formula & symmetry & system & method & Bader charge of the Mg atom (defect charge +2) [e] \\
\hline
cubic InAl$_{3}$P$_{4}$ & P$\bar{4}$3m & interstitial Mg (Mg$_{\mathrm{i}}$), ordered alloy & DFT-r2SCAN & 1.65 \\